Calculated properties

- monoclinic Sr4NbSb3O14 [Cm], +2% biaxial strain in the (001) plane: DFT-PBEsol strain energy per atom 8.674 meV per atom, direction-averaged in-plane stress σip (positive for tension) 5.069 GPa